Computed values

At the r2SCAN+rVV10 with HSE06 band edges level, a vanadium dopant on a Zn site in CdZn4Te4Se in Imm2, no. 44 (4d site at (0, 0.4, 0.03), at the chemical potential limit giving the lowest defect formation energy) shows a defect formation energy E^f for a mid-gap Fermi level of 1.31 eV.
According to r2SCAN with HSE06 band edges, a Zn dopant on a Ga site (Zn_{Ga}) in Ga(IO3)3 in P63, no. 173 (in equilibrium with the host's decomposition products) (remark: further charges may be stable) has a defect formation energy E^f for a mid-gap Fermi level of 0.31 eV.
According to r2SCAN with HSE06 band edges, S on Ga's site in ZnGa2S4 in P-42m (in the growth that favours it most) has a defect formation energy E^f for a mid-gap Fermi level of 2.56 eV.
According to r2SCAN with HSE06 band edges, a N dopant on an O site (N_{O}) in Bi25GaO39 in P1, no. 1 (1a (0.32, 0.53, 0.42), allowed μ_i giving the lowest defect ΔH_f) has a defect formation energy E^f for a mid-gap Fermi level of 2.69 eV.